DFT results

formula & symmetry & method & ΔH$_{mix}$ relative to Sr$_{3}$Ga$_{2}$As$_{4}$ (C2/c) and Sr$_{3}$Al$_{2}$As$_{4}$ (C2/c) [meV atom⁻¹] \\
\hline
Sr$_{3}$AlGaAs$_{4}$ & C2, No. 5 & DFT-HSE06 & 0.313 \\